Computed values

## CsCl-type TiRu
SCAN+rVV10 results
near-Fermi-level density of states (DOS, window half-width ≈ 0.2 eV): 0.217 states/eV per atom
average Fermi velocity: 7.012 10⁵ m/s

## W3MoCu2Al10 (P4/mmm), +1% biaxial strain in the (001) plane
r²SCAN results
average volume per atom: 14.7 A^3/atom

## Mg₄Pd₃Cu (Cmcm, No. 63)
r²SCAN+D3(BJ)+SOC results
remark: doubtful: it includes the strain energy of another functional's geometry
E_f: -0.56 eV atom⁻¹

## Ca₂Pt₂GaSn₃ (Cm, No. 8), at 0.5 GPa
HISS+SOC results
near-Fermi-level density of states (DOS, window half-width ≈ 0.2 eV): 0.250 states/eV per atom

## BeHg₄Te₅ (I4̄, No. 82), +2.4% biaxial strain in the (001) plane
HSE06 results
calculated band gap: 0.48 eV

## sphalerite ZnTe, +1.2% shear strain between [110] and [001]
r²SCAN results
direction-averaged hole mass mh (harmonic mean): 0.226 m_0
energy difference ΔE with respect to the unstrained lattice: 0.431 meV atom⁻¹
tangential stress: 0.403 GPa
experimental value: unstrained ZnTe (F-43m): hole mass = 0.6 m_e (300 K)

## MgPd5Al4 (P4/mmm)
HSE06 results
average volume per atom: 14.6 A^3/atom

## CsHgN₃O₆ (R3, No. 146)
PBEsol results
remark: doubtful
direction-averaged hole mass mh (harmonic mean): 1.288 m_0

## HgInPSe (R3m, No. 160)
PBEsol results
lowest optical phonon frequency at Γ (imaginary shown as negative): 29.95 1/cm

## Sr2RuCoO6 (C2/m)
BLYP results
near-Fermi-level density of states (DOS, window half-width ≈ 0.2 eV): 1.072 states/eV per atom

## TaNb2W4Mo (R-3m)
HSE12s results
calculated band gap: 0.00 eV

## In₃Al₂Sb₄As (Imm2, No. 44)
PET-OMat-S (machine-learned potential) results
bulk modulus K: 44 GPa

## Mn₄Pd₄Pt₅ (I4/m, No. 87)
PET-OMat-S (machine-learned potential) results
E_f: -0.31 eV atom⁻¹

## HfSn₂S₅Se (Cm, No. 8), at 1.5 GPa
r²SCAN+rVV10 results
conduction-band effective mass: 0.87 m_0

## NbPt₃S₃Se₅ (P3m1, No. 156), +0.75% uniaxial strain along [0001]
GFN1-xTB (tight binding) results
remark: doubtful: this method may have relaxed the cell to another structure than the given one
average volume per atom: 16.8 A^3/atom

## CaAuBi (P4/nmm, No. 129)
r²SCAN results
E_f: -0.67 eV atom⁻¹

## TiCo2IrSi5 (P3m1)
PET-OMat-S (machine-learned potential) results
elastic tensor component C44: 61.30 GPa
polycrystalline Poisson's ratio ν (Hill average): 0.363
longitudinal wave velocity of the polycrystalline aggregate: 6.048 km/s
transverse sound velocity vt of the polycrystalline aggregate: 2.802 km/s
Debye temperature from elastic constants: 387.4 K

## K₂NiH₄ (I4/mmm, No. 139)
r²SCAN results
average volume per atom: 12.8 A^3/atom

## Be₈HfTa₃ (Fmmm, No. 69)
PET-MAD-S 1.6 (machine-learned potential) results
E_f: -0.24 eV atom⁻¹

## VSnO₂ (R3̄m, No. 166)
HSE06 results
average volume per atom: 13.6 A^3/atom

## Mg₆MnAs₂ (P6̄2c, No. 190)
MACE-MPA-0 (machine-learned potential) results
remark: not the ground state
G_VRH: 17.50 GPa
E_Hill: 46.78 GPa
maximum phonon frequency at Γ (simulation cell): 246.3 1/cm
relative energy vs. the P6̄2m ordering with 50% heteroatomic pairs: 46.56 meV atom⁻¹
polycrystalline Poisson's ratio ν (Hill average): 0.337
longitudinal wave velocity of the polycrystalline aggregate: 4.701 km/s

## W₅Mo₇ (P2/m, No. 10), -1% biaxial strain in the (001) plane
r²SCAN results
spectral reflectance at 589 nm: 59.44 %
k at 589 nm: 3.800
index of refraction n for 193 nm light: 1.201
k at 193 nm: 3.438

## As2Ga2S3Te3 (R3m), +1% biaxial strain in the (0001) plane, other dimensions held
r²SCAN+rVV10 results
remark: doubtful: the average over energy may be far from the value at the Fermi level itself, and can even change the other way
near-Fermi-level density of states (DOS, window half-width ≈ 0.2 eV): 0.108 states/eV per atom

## AgIrS₂ (P3̄m1, No. 164)
r²SCAN results
conduction-band effective mass: 0.28 m_0